First-principles data

According to rev-vdW-DF2, the reaction HI* + F* → HF* + I* on W(110) has a breaking I-H bond distance at the TS of 1.73 Å, a r(H···F) of the newly forming bond in the transition structure of 1.53 Å, a magnitude of the imaginary frequency at the transition state in the rigid-slab approximation of 404 cm⁻¹, a Bader charge on the adsorbate in the transition state (net) of -0.62 e and a ZPVE correction to the forward barrier height of -0.01 eV.

At the HSE06 hybrid DFT level, Si on Hf's site in HfSiO4 (I41/amd) (in its lowest form at each charge) (remark: not checked against measurements) shows a charge-state transition level (0/-) referenced to the VBM of 5.17 eV, a pressure coefficient of the energy separation from the VBM up to the (0/-1) level of 71 meV/GPa and a ∂(E_CBM − ε(0/-1))/∂P of -46 meV/GPa.